DFT results

Si_Ga defect near the interface between amorphous Al<sub>2</sub>O<sub>3</sub> and the amorphous InGa<sub>3</sub>Zn<sub>2</sub>O<sub>8</sub> beneath it, 0.3 Å into the amorphous InGa3Zn2O8 from interface 1, at a site bonded to 4 O; HSE06 (remark: one site in one model; shallow levels aren't counted); stable charge state across the a-InGa<sub>3</sub>Zn<sub>2</sub>O<sub>8</sub> band gap: 1 e